DFT-r2SCAN gives BeMg2ZnTe4 in P-42m a static ε$_r$ of 8.6.

DFT-PBEsol predicts that zinc blende BeO (-3% (001) biaxial strain) has a static ε$_r$ of 6.7. In experiments on unstrained BeO (P63mc), the static permittivity is 6.4 (ceramic, 298 K).

DFT (LDA) gives orthorhombic Ge$_7$C in Pmm2 a lowest zone-center optical phonon frequency (negative if imaginary) of 71.00 1/cm.

DFT-r2SCAN predicts that orthorhombic VIr$_3$ in Pmmn has a dimensionless electron–phonon coupling λ$_{el}$-ph of 0.400 and an electronic MFP λ$_e$ (T = 300 K) of 6.389 nm.

DFT-PBEsol gives hexagonal ordered K$_2$NaAs$_{0.5}$Sb$_{0.5}$ in P$\bar{6}$m2 a theoretical E$_{gap}$ of 0.26 eV.

DFT-r2SCAN gives ScGe2TaO8 in I-4m2 a lowest zone-center optical phonon frequency (negative if imaginary) of 110.1 1/cm, an average lattice thermal conductivity at 300 K of 9.056 W/(m K), a lattice contribution to the thermal conductivity normal to the c axis at 300 K of 8.602 W/(m K), a c-axis lattice thermal conductivity at 300 K of 9.962 W/(m K) and a mean κ$_{lat}$ of the monoisotopic crystal at T = 300 K of 9.103 W/(m K).

mBJ gives orthorhombic ThTeF$_2$ in Pmmn a theoretical E$_{gap}$ of 1.92 eV.

DFT-r2SCAN gives tetragonal CaPdGa$_2$Pb in I4mm a lowest zone-center optical phonon frequency (negative if imaginary) of 54.00 1/cm.